First-principles data

crystal & system & functional & workfunction [eV] \\
\hline
TiMo₂Al₂ & (100) slab, film thickness ~10 Å, plane indexed on the ordered lattice & HISS & 4.16 \\